First-principles data

U3Si in I4/mcm, +2.4% biaxial strain in the (100) plane by HISS → theoretical band gap 0.00 eV [experiment: unstrained U3Si (I4/mcm): band gap 0 eV (metallic, no gap)]
Sc5SeS4 in Immm, -1.5% uniaxial strain along [100] by r2SCAN-L → theoretical band gap 0.00 eV